Simulation summary

ZnFe2S4 (space group Pc, No. 7)
functional: DFT-HSE06
formation enthalpy: -0.67 eV atom⁻¹

SrAg3GaSe4 (space group P1, No. 1)
functional: DFT-r2SCAN
net magnetization: 0.00 μ_B/atom

SrMn2Co2AlGe2Si (space group P4mm, No. 99)
functional: DFT-r2SCAN
mass density: 6.06 g cm⁻³
cohesive energy (E_coh): 4.09 eV atom⁻¹
total density of states (TDOS) at EF: 0.402 per eV per atom

Ga2V3S6 (space group P-3m1), (0001) surface
functional: DFT-r2SCAN
valence band maximum below the vacuum level: 3.95 eV

NaSr2TcO6 (space group P21/c)
functional: DD-r2SCANH with spin-orbit coupling
Eg^dir − Eg (DD-r2SCANH): 0.10 eV

Y2MoN3 (space group Immm, No. 71)
functional: DFT-r2SCAN
mean atomic volume: 13.6 Å³ per atom

MnSnS2 (space group P-3m1, No. 164)
functional: r2SCAN+rVV10
net magnetization: 0.00 μ_B/atom

Ca5Si2 (space group Pbam, No. 55)
functional: DFT-r2SCAN
mean atomic volume: 29.9 Å³ per atom

Al2WTe4 (space group P422)
functional: r2SCAN+rVV10
mass density: 5.96 g cm⁻³
cohesive energy (E_coh): 3.88 eV atom⁻¹

Mn3Fe2Al3 (space group P6_3/mcm, No. 193)
functional: a learned potential, on a structure that the potential relaxed and DFT didn't
MLIP-relaxed volume (no DFT relaxation): 13.60 Å³ per atom
MLFF formation energy E_form of the MLFF-optimised structure without DFT re-optimisation: -0.162 eV atom⁻¹
machine-learned force field energy above the hull of competing phases (MLFF-optimised geometry, not optimised by DFT): 52 meV/atom

BiGeRuO6 (space group P312, No. 149)
functional: r2SCAN+rVV10
formation enthalpy: -1.46 eV atom⁻¹

Ag2ZnSb (space group P-3m1, No. 164)
functional: r2SCAN+rVV10
mass density: 8.45 g cm⁻³
signed distance to the hull of all other phases (positive above): 52 meV/atom
cohesive energy (E_coh): 2.69 eV atom⁻¹
total density of states (TDOS) at EF: 0.23 per eV per atom

NiMoO3 (space group R3c, No. 161)
functional: r2SCAN+U
stabilization energy of the best altermagnetic state over the best non-altermagnetic state: -5.8 meV per magnetic atom

LiMn2Si (space group Fm-3m)
functional: DFT-r2SCAN
maximum on-site magnetic moment: 3.39 μ_B
μ_0M_s: 0.00 T
absolute DOS spin polarization at EF: 0.00 %
energy of the lowest non-ferromagnetic order relative to the ferromagnetic state: -100 meV per magnetic atom

InGaS3 (space group P6_1, No. 169)
functional: r2SCAN+rVV10
formation enthalpy: -0.80 eV atom⁻¹

Mo2CrB2 (space group P4/mbm, No. 127), (1 1 1) surface plane, ISPIN = 1
functional: DFT-PBEsol
E_surf: 3.66 J m-2

bismuth manganese trioxide (BiMnO3) (space group C2/c, No. 15)
functional: r2SCAN+U
shear modulus G: 59 GPa
Young's modulus of elasticity: 148 GPa

KSrTaTcO6 (space group Cmmm, No. 65)
functional: DFT-r2SCAN
incompressibility: 193 GPa

K12Ti13Te26 (space group R-3, No. 148)
functional: DFT-PBEsol
shear modulus G: 18 GPa
Young's modulus of elasticity: 46 GPa

antiperovskite Ba3SnO (space group Pm-3m)
functional: r2SCAN+rVV10
mass density: 5.65 g cm⁻³
signed distance to the hull of all other phases (positive above): -69 meV/atom
cohesive energy (E_coh): 4.27 eV atom⁻¹
total density of states (TDOS) at EF: 0.02 per eV per atom

ZnCoO2 (space group Pmn2_1, No. 31)
functional: r2SCAN+U
shear modulus G: 38 GPa
Young's modulus of elasticity: 105 GPa

Mg4CoFe10O20 (space group C2/c, No. 15)
functional: r2SCAN+U
mass density: 4.65 g cm⁻³
signed distance to the hull of all other phases (positive above): 7 meV/atom

Sr2ZnI6 (space group C2/m, No. 12)
functional: DFT-r2SCAN
mean atomic volume: 46.0 Å³ per atom

RuWO5 (space group C2)
functional: r2SCAN+rVV10
mean atomic volume: 11.2 Å³ per atom